Crystal  Space group  System  Theory  Remark  m$_h$* (harmonic average over directions) [m_0]
Ag2CdSiSSe3  Cm  -  GAM  doubtful  0.814
orthorhombic ordered InP$_{0.25}$As$_{0.75}$  Amm2  -  r2SCAN  doubtful: the gap is so narrow that the bands may be inverted  0.057
monoclinic TeO$_2$  C2/c  sheared by +1.5% between the [100] and [010] axes  mBEEF  -  1.133
SnC2N2S2  P-1  -  r²SCAN+rVV10  -  0.750
Be2ZnSSe2  Cmc21  -  r2SCAN  -  0.504
trigonal Mg$_4$S$_2$SeTe  P3m1  -  PBEsol  -  0.483
rhombohedral Al$_7$P$_2$As$_3$Sb$_2$  R3m  -  r2SCAN  -  0.292
Sr2AlNbO6  Fm-3m  -  PBEsol  doubtful  1.135
trigonal InAl$_5$P$_2$As$_4$  P3m1  under 1.5 GPa  MS1  -  0.293
monoclinic Ga$_2$S$_3$  Cc  -  PBEsol  doubtful  0.659
monoclinic CsRbAgP  P2$_1$/m  -  r2SCAN  -  1.546
triclinic Au$_2$ClF$_3$  P$\bar{1}$  -  PBEsol+D3  -  1.542
trigonal InSeBr  P3m1  -  r²SCAN+D3(BJ)  doubtful  0.506
PbBeZn2S4  P3m1  on the lattice of PbBeZn2Se4  LDA  -  0.497
trigonal CaCu$_2$Se$_2$  P$\bar{3}$m1  -  SCAN  -  0.322
orthorhombic BaBi$_2$S$_4$  Cmcm  -  LDA  doubtful  0.388